First-principles data

Sr3Cl2F4 (I4/mmm), (001) surface by r2SCAN+rVV10 → γ_surf 0.33 J/m^2
Lu2NiSn6 (Cmmm), (131) surface, no spin by r2SCAN → γ_surf 0.88 J/m^2
Ga5Zn4CsTe3Se9(101) surface (P1, triclinic) by r2SCAN+rVV10 → γ_surf 0.54 J/m^2
Ag8C31N24S(001) surface (P1, triclinic) by r2SCAN+D4 → γ_surf 0.15 J/m^2
Co8ZnAl7 (Pm-3m), (211) surface by r2SCAN → γ_surf 2.67 J/m^2
WTa7Si16(103) surface (F222, orthorhombic) by r2SCAN → γ_surf 1.93 J/m^2
Pt2ScLi(111) surface (Fm-3m, cubic) by r2SCAN → γ_surf 1.43 J/m^2
WPN(01-13) surface (P3m1, trigonal) by r2SCAN (remark: may be polar) → γ_surf 2.30 J/m^2
half-Heusler BiNiPr(110) surface, no spin by r2SCAN+rVV10 → γ_surf 1.28 J/m^2
Pt3IrSi2(102) surface (I-42d, tetragonal) by r2SCAN → γ_surf 2.00 J/m^2
Mo2MgO6(100) surface (P4_2/mnm, tetragonal) by r2SCAN+rVV10 → γ_surf 1.16 J/m^2
AgCs2H2I2F3(110) surface (C2, monoclinic) by r2SCAN+rVV10 → γ_surf 0.19 J/m^2